Simulation summary

DFT-PBEsol run on CeSrH₄ (space group P4/mmm) finished: formation energy = -0.51 eV/atom
DFT (r2SCAN) run on Au₃Mn (space group P6₃/mmc) finished: formation energy = -0.21 eV/atom
hybrid DFT (HSE06) run on ErAlO₃ (erbium orthoaluminate) (space group Pnma) finished: formation energy = -3.50 eV/atom
hybrid DFT (HSE06) run on Zn4Se3S (space group R3m) finished: formation energy = -0.89 eV/atom
DFT (LDA) run on Al₃Zr₅N (space group P6₃/mcm) finished: formation energy = -0.81 eV/atom
DFT (r2SCAN) run on Pt₄Cu₃CaO₁₂ (space group Im-3) finished: formation energy = -0.93 eV/atom
DFT (r2SCAN) run on ZnIn₂O₄ (zinc indate) (space group Imma) finished: formation energy = -1.72 eV/atom
r2SCAN+rVV10 run on CuC₆H₁₀O₄N₂·2H₂O (space group P2₁) finished: formation energy = -0.58 eV/atom
DFT (r2SCAN) run on RhMnTi₂ (space group Fm-3m) finished: formation energy = -0.53 eV/atom
DFT (r2SCAN) run on V₃GeC₂ (space group P6₃/mmc) finished: formation energy = -0.54 eV/atom
r2SCAN+rVV10 run on PdAg₂P₂O₇ (space group C2/c) finished: formation energy = -1.56 eV/atom
r2SCAN+U run on Ge₂V₂O₇ (space group C2/c) finished: formation energy = -2.13 eV/atom
r2SCAN+rVV10 run on InCdSbTe (space group R3m) finished: formation energy = -0.34 eV/atom
DFT (r2SCAN) run on AlRhLa (space group Pnma) finished: formation energy = -0.86 eV/atom
DFT-PBEsol run on Ti2Ta3B6 (space group Cmmm) finished: formation energy = -0.94 eV/atom
hybrid DFT (HSE06) run on NiGeB₂O₆ (space group R-3) finished: formation energy = -2.07 eV/atom
r2SCAN+rVV10 run on LaNiSn3 (space group Cmmm) finished: formation energy = -0.61 eV/atom
DFT (r2SCAN) run on kesterite SnBeCu₂S₄ finished: formation energy = -0.62 eV/atom
DFT (r2SCAN) run on β-NiMn finished: formation energy = -0.29 eV/atom
DFT (r2SCAN) run on La3RhPd (space group P21/c) finished: formation energy = -0.68 eV/atom
DFT (r2SCAN) run on HgNiPr (space group Cmcm) finished: formation energy = -0.41 eV/atom
DFT (r2SCAN) run on Sr2CuZn3 (space group Imm2) finished: formation energy = -0.19 eV/atom
DFT (r2SCAN) run on AuCa₂Si₂ (space group C2/m) finished: formation energy = -0.69 eV/atom
DFT (r2SCAN) run on NbZrH₄ (space group P4/mmm) finished: formation energy = -0.44 eV/atom